Simulation summary

formula  symmetry  method  result
DyAgGe  P-62m, hexagonal  r²SCAN  per-atom electron population of the occupied Dy(5d) states 2.2; mean energy of the filled dysprosium 5d states measured from the Fermi level -2.67 eV; per-atom electron population of the occupied Ag(4d) states 9.7; mean energy of the filled silver 4d states measured from the Fermi level -5.34 eV; per-atom electron population of the occupied Ge(4s) states 1.4; mean energy of the filled germanium 4s states measured from the Fermi level -8.88 eV
SrBiInCl6  P-31c, trigonal  r2SCAN+rVV10  Bader volume averaged over Sr sites 19.1 Å3; Bader volume averaged over Bi sites 20.4 Å3; Bader volume averaged over In sites 31.6 Å3; Bader volume averaged over Cl sites 36.2 Å3
Ta3Nb4Sn  P4/mmm  r²SCAN  heat of formation 0.0 eV/atom
InRuO4  P2/c, monoclinic  r²SCAN  per-atom electron population of the occupied In(5s) states 0.5; band center ε_5s − E_VBM of occupied In states -5.85 eV; per-atom electron population of the occupied In(5p) states 0.6; band center ε_5p − E_VBM of occupied In states -4.41 eV; per-atom electron population of the occupied Ru(4d) states 5.5; band center ε_4d − E_VBM of occupied Ru states -4.22 eV